Calculated properties

tetragonal La₂Pd₃ZnGe₄ (space group #115) by r²SCAN -> CIELAB lightness 75, colour parameter a* -2, CIELAB yellow-blue coordinate b* 3, CIE 1976 a,b chroma 3
Ca2NiIr3As4 (space group P-4m2) by r²SCAN -> CIELAB lightness 73, colour parameter a* 4, CIELAB yellow-blue coordinate b* 7, CIE 1976 a,b chroma 8
trigonal TiVC (space group #156) by r²SCAN -> CIELAB lightness 76, colour parameter a* 1, CIELAB yellow-blue coordinate b* 3, CIE 1976 a,b chroma 3
tetragonal BaRh₂Ge₂ (space group #139) by r²SCAN -> CIELAB lightness 73, colour parameter a* 3, CIELAB yellow-blue coordinate b* 3, CIE 1976 a,b chroma 4
orthorhombic MnNi₃ (space group #65) by r²SCAN -> CIELAB lightness 80, colour parameter a* 1, CIELAB yellow-blue coordinate b* 0.00, CIE 1976 a,b chroma 1
tetragonal NbZnAl₂ (space group #123) by r²SCAN -> CIELAB lightness 71, colour parameter a* 6, CIELAB yellow-blue coordinate b* -1, CIE 1976 a,b chroma 6
orthorhombic Ag₂AuZn₄ (space group #65) by r²SCAN -> CIELAB lightness 88, colour parameter a* 4, CIELAB yellow-blue coordinate b* 7, CIE 1976 a,b chroma 8
tetragonal Sr₂Ir₂InSi (space group #99) by r²SCAN -> CIELAB lightness 74, colour parameter a* -2, CIELAB yellow-blue coordinate b* 9, CIE 1976 a,b chroma 9
tetragonal Ba₂Pt₄AgAs₃ (space group #115) by r²SCAN -> CIELAB lightness 75, colour parameter a* -4, CIELAB yellow-blue coordinate b* 9, CIE 1976 a,b chroma 10
rhombohedral SrPd₂Ge (space group #166) by r²SCAN -> CIELAB lightness 76, colour parameter a* 4, CIELAB yellow-blue coordinate b* 6, CIE 1976 a,b chroma 7
tetragonal AgZn₆Al (space group #123) by r²SCAN -> CIELAB lightness 95, colour parameter a* -1, CIELAB yellow-blue coordinate b* 9, CIE 1976 a,b chroma 9
tetragonal CuAl₃ (space group #86) by r²SCAN -> CIELAB lightness 92, colour parameter a* -1, CIELAB yellow-blue coordinate b* -2, CIE 1976 a,b chroma 2
cubic Ta₃CuAl₂C (space group #227) by r²SCAN -> CIELAB lightness 76, colour parameter a* -4, CIELAB yellow-blue coordinate b* 7, CIE 1976 a,b chroma 8
YPt3Cu2 (space group P6/mmm) by r²SCAN -> CIELAB lightness 82, colour parameter a* 2, CIELAB yellow-blue coordinate b* -3, CIE 1976 a,b chroma 4
cubic Ag₇As (space group #225) by r²SCAN -> CIELAB lightness 88, colour parameter a* 0.00, CIELAB yellow-blue coordinate b* 3, CIE 1976 a,b chroma 3
SrRhIr (space group Imma) by r²SCAN -> CIELAB lightness 87, colour parameter a* -3, CIELAB yellow-blue coordinate b* 9, CIE 1976 a,b chroma 9
rhombohedral La₆RuRh (space group #148) by r²SCAN -> CIELAB lightness 79, colour parameter a* 4, CIELAB yellow-blue coordinate b* 3, CIE 1976 a,b chroma 5
hexagonal Y₃Mg₃RhCuAu (space group #174) by r²SCAN -> CIELAB lightness 82, colour parameter a* 1, CIELAB yellow-blue coordinate b* 5, CIE 1976 a,b chroma 5
tetragonal LaNiPdAs₂ (space group #129) by r²SCAN -> CIELAB lightness 71, colour parameter a* 2, CIELAB yellow-blue coordinate b* 0.00, CIE 1976 a,b chroma 2
hexagonal IrZnIn₂ (space group #194) by r²SCAN -> CIELAB lightness 75, colour parameter a* -5, CIELAB yellow-blue coordinate b* 1, CIE 1976 a,b chroma 5
monoclinic Cu₅Au₅In₂ (space group #12) by r²SCAN -> CIELAB lightness 83, colour parameter a* 5, CIELAB yellow-blue coordinate b* 6, CIE 1976 a,b chroma 8
tetragonal SrNi₄Ge₆ (space group #121) by r²SCAN -> CIELAB lightness 80, colour parameter a* 0.00, CIELAB yellow-blue coordinate b* 0.00, CIE 1976 a,b chroma 1
CaLa2Al9 (space group R-3m) by r²SCAN -> CIELAB lightness 85, colour parameter a* 1, CIELAB yellow-blue coordinate b* 1, CIE 1976 a,b chroma 2
orthorhombic Rb (space group #70) by r²SCAN -> CIELAB lightness 93, colour parameter a* -2, CIELAB yellow-blue coordinate b* 9, CIE 1976 a,b chroma 9
rhombohedral Sc₄MgRh₂Ga (space group #166) by r²SCAN -> CIELAB lightness 66, colour parameter a* 3, CIELAB yellow-blue coordinate b* -6, CIE 1976 a,b chroma 7
tetragonal CaNi₂GeAs (space group #107) by r²SCAN -> CIELAB lightness 69, colour parameter a* 5, CIELAB yellow-blue coordinate b* -6, CIE 1976 a,b chroma 8
antiperovskite Mn₃NiN by r²SCAN -> CIELAB lightness 76, colour parameter a* 0.00, CIELAB yellow-blue coordinate b* 1, CIE 1976 a,b chroma 1
Pd5Sn2 (space group Ibam) by r²SCAN -> CIELAB lightness 80, colour parameter a* 0.00, CIELAB yellow-blue coordinate b* 5, CIE 1976 a,b chroma 5
cubic VCrCoSi (space group #216) by r²SCAN -> CIELAB lightness 78, colour parameter a* 1, CIELAB yellow-blue coordinate b* -13, CIE 1976 a,b chroma 13
tetragonal TmNi₂Ge₂ (space group #139) by r²SCAN -> CIELAB lightness 69, colour parameter a* 3, CIELAB yellow-blue coordinate b* -1, CIE 1976 a,b chroma 3
SrHfZr2N4 (space group R3m) by r²SCAN -> CIELAB lightness 70, colour parameter a* 27, CIELAB yellow-blue coordinate b* 46, CIE 1976 a,b chroma 53
GaZrS (space group P4/nmm) by r²SCAN -> CIELAB lightness 69, colour parameter a* 5, CIELAB yellow-blue coordinate b* 5, CIE 1976 a,b chroma 7